{"formula": "diamond cubic silicon", "case": "O–S complex (O_{i}–S_{Si}), charge +1, spin 1/2, about C1 symmetry, nucleus: Si with 3 Si at 2.31 to 2.32 Å, with the most spin", "xc": "r2SCAN on HSE06 geometries", "∫(ρ↑ − ρ↓) dV over the atom's Voronoi cell [electrons]": 0.450}